Computed values

compound	symmetry	system	theory	remark	isotropic ⁷³Ge hyperfine constant [MHz]	anisotropic ⁷³Ge hyperfine coupling constant b (A∥ = a + 2b) [MHz]
zinc-blende Si0.5Ge0.5	F-43m	B(Ge)-V(Si) pair, an ordered alloy, charge -1, spin 1, about C3v symmetry, nucleus: Ge with 4 Si at 2.40 to 2.41 Å, 4.08 Å from the atom with the most spin, mean of 3 alike	DD-PBE0 on HSE06 geometries	the ground state is unsure; the isotropic part lacks core polarization	-4.00	-0.77
Ge-I	-	V(Ge)-V(Ge) pair, at the measured lattice, charge -2, spin 1, about C2h symmetry, nucleus: Ge with 3 Ge at 2.48 to 2.52 Å, with the most spin, mean of 4 alike	PBEsol on HSE06 geometries	the ground state is unsure; probably depends on the cell's size; the isotropic part lacks core polarization	-37.4	-1.80